Computed values

## single Ir adatom on the Cu(110) surface
transition-state theory on r2SCAN+rVV10 results
remark: this method missed its lab check on barriers; the adatom is metastable, as it's lower once it enters or rearranges the surface
hop frequency per pathway in the second easiest direction at 25 °C: 4.4e-29 s⁻¹
hop frequency per pathway in the second easiest direction at 100 °C: 7.4e-21 s⁻¹
hop frequency per pathway in the second easiest direction at 250 °C: 1.8e-11 s⁻¹
hop frequency per pathway in the second easiest direction at 400 °C: 2.8e-06 s⁻¹

## single Cu adatom on the W(100) surface
transition-state theory on RPBE with r2SCAN+rVV10's prefactor results
remark: the same calculation in r2SCAN+rVV10 missed its lab check on barriers
hop frequency per pathway in the second easiest direction at 25 °C: 91 s⁻¹
hop frequency per pathway in the second easiest direction at 100 °C: 12000 s⁻¹
hop frequency per pathway in the second easiest direction at 250 °C: 3.2e+06 s⁻¹
hop frequency per pathway in the second easiest direction at 400 °C: 6.9e+07 s⁻¹

## single H adatom on clean Si(100)-p(2×2) with buckled dimers
transition-state theory on rev-vdW-DF2 with r2SCAN+rVV10's prefactor results
remark: the same calculation in r2SCAN+rVV10 missed its lab check on barriers; the search for paths was incomplete; the prefactor is assumed, and may be tenfold off
hop frequency per pathway in the second easiest direction at 25 °C: 1.9e-16 s⁻¹
hop frequency per pathway in the second easiest direction at 100 °C: 1.2e-10 s⁻¹
hop frequency per pathway in the second easiest direction at 250 °C: 0.00051 s⁻¹
hop frequency per pathway in the second easiest direction at 400 °C: 2.5 s⁻¹

## isolated Ni atom on pristine W2N(001) (tetragonal, prototype β-Mo2N)
transition-state theory on RPBE with rev-vdW-DF2's prefactor results
remark: the same calculation in r2SCAN+rVV10 missed its lab check on barriers; the adatom is metastable, as it's lower once it enters or rearranges the surface; the surface is metastable, as it has a lower form
hop frequency per pathway in the second easiest direction at 25 °C: 9.7e-07 s⁻¹
hop frequency per pathway in the second easiest direction at 100 °C: 0.0046 s⁻¹
hop frequency per pathway in the second easiest direction at 250 °C: 70 s⁻¹
hop frequency per pathway in the second easiest direction at 400 °C: 15000 s⁻¹